First-principles data

La2Rh2Au [P4/mbm], (100) surface, 7.4 Å film / r2SCAN+D3(BJ) / WF 2.53 eV
rhombohedral K3Au3As2 [R-3m] / LAK / calculated electronic band gap 1.45 eV
monoclinic Co3CuAl4 [P2/m] / MACE-MPA-0 (machine-learned potential) / polycrystalline shear modulus in the Voigt-Reuss-Hill approximation 80.04 GPa / Hill-averaged Young's modulus 205.4 GPa / Poisson's ratio from the Hill-averaged bulk and shear moduli 0.283 / aggregate compressional wave velocity V_P 6.676 km/s / aggregate shear-wave velocity V_S 3.672 km/s / Θ_D (elastic) 529.6 K
MoPt2, (001)-oriented slab, about 12 Å thick / DFT-r2SCAN / electronic density of states near the Fermi level (within about 0.2 eV) 0.813 states/eV per atom
trigonal In3Al3P2As4 [P3m1] / DFT-HSE06 / calculated largest E_g near the Fermi energy 1.335 eV / calculated energy gap between occupied and unoccupied states 1.335 eV
Zr3S2Se4 [P3m1], Sb substituting for Se (site 4 of 4), 1 in 16 / HSE06+D3(BJ) (remark: doubtful: the run may have ended in a false, metastable or unconverged electronic or spin state) / calculated energy gap between occupied and unoccupied states 0.000 eV / net spin magnetisation per cell 0.000 Bohr magnetons / highest spin magnetic moment among all atomic sites 0.000 Bohr magnetons
monoclinic YLuW2N6 [C2/c] / DFT-PBEsol / average volume per atom 14.9 Å³/atom
tetragonal SmNi2B2C [I4/mmm] / DFT-HSE06 / calculated electronic band gap 0.00 eV